## Rh2Pt9Au (space group P4/mmm), neutral Au on the Pt site (site 3 of 4), 24-atom cell
r2SCAN results
mean outward shift of the defect site's first shell of neighbours: 0.016 Å
largest shift of a host atom: 0.047 Å

## MgCuSiO4 (space group Imma)
PBEsol results
volume: 10 Å³ per atom

## ScTlGeBr6 (space group P312)
TM results
hole mass (harmonic mean over directions): 4.611 m_e

## Al2PSb (space group I-42d), (110) surface, 6.2 Å film
PBEsol results
work function: 5.2 eV